{"compound": "Mg13LuCaLiSe15S", "space_group": "R3m, No. 160", "system": "gap: own, wavelength: 850, thickness: 500", "method": "r²SCAN with independent particles and r²SCAN's gap", "optical absorption coefficient α at 850 nm [per μm]": 0.52, "theoretical maximum solar cell efficiency for a film 500 nm thick [%]": 0.0, "high-frequency dielectric constant ε_∞ in the independent-particle approximation": 6.01}